[WC] BeZn6Te7 (R3): calculated bandgap energy = 1.57 eV
[PBEsol] AgFeSnSe4 (#74): calculated bandgap energy = 0.00 eV